Simulation summary

At the HSE level, Mg$_{2}$Nb$_{2}$Ti in I4/mmm, no. 139 shows a formation energy of 0.1 eV per atom.
At the rev-vdW-DF2 level, Zr$_{2}$CdN in Cmcm, no. 63 (remark: doubtful: it includes the strain energy of another functional's geometry) shows a formation energy of -1.1 eV per atom.
According to DFT-LDA, In6P3AsSb2 in P3m1 has a formation energy of -0.1 eV per atom.
At the r2SCAN+rVV10 level, RbZnSbCl$_{6}$ in P312, no. 149 shows a formation energy of -1.4 eV per atom.
At the PBEsol+D3(BJ) level, CsRbCu$_{2}$BrCl$_{3}$ in Cm, no. 8 shows a formation energy of -1.4 eV per atom.
According to SevenNet-0 (machine-learned potential), SrPb$_{3}$S$_{4}$ in R$\bar{3}$m, no. 166 has a formation energy of -0.9 eV per atom.
According to GGA-PBEsol, MgInNO in Pmc2$_{1}$, no. 26 has a formation energy of -1.2 eV per atom.
At the rVV10 level, InSiS$_{3}$ in C2/m, no. 12 shows a formation energy of -0.6 eV per atom.